DFT results

Within HSE06 hybrid DFT, NaCa₄B₃N₆ (space group No. 229) is found to have a calculated band gap of 3.18 eV.
Sm₂V₂O₇ (space group No. 227) was studied in r²SCAN+U (remark: 4f levels left out), where its calculated band gap equals 0.37 eV.
VSbO₄ (space group No. 141) was studied in DD-r²SCANH with spin-orbit coupling, where its calculated band gap equals 2.37 eV.
Within HSE06+D3, rhombohedral As₂Te₃ (remark: without spin-orbit coupling) is found to have a calculated band gap of 0.28 eV. Experimentally, As2Te3 (monoclinic, C2/m) has a band gap of 1.0 eV (0 K).
Within DD-r²SCANH with spin-orbit coupling, BiZrO4 (space group P-1) is found to have a calculated band gap of 2.67 eV.
Within HSE06 hybrid DFT, CuGa₃P₂Se₂ (space group No. 35) is found to have a calculated band gap of 1.19 eV.
Mg₄Nb₆O₁₉ (space group No. 197) was studied in r²SCAN+rVV10, where its calculated band gap equals 2.83 eV.
SrSnI₄ (space group No. 12) was studied in HSE06 hybrid DFT, where its calculated band gap equals 2.95 eV.